Calculated properties

Calculations on LaIn₂BiS₄ [P2/m] with r2SCAN+SOC yield a volume of 27.7 Å³/atom. With MACE-MPA-0 (machine-learned potential), we obtain for Sr2Ru4Ge2AsP [Amm2] (-2% biaxial strain in the (100) plane) a volume of 18.8 Å³/atom. With PET-MAD-S 1.6 (machine-learned potential), we obtain for InGaPSb [R3m] a volume of 27.3 Å³/atom. With PBEsol, we obtain for Ca6S5Se [C2/m] a volume of 22.8 Å³/atom.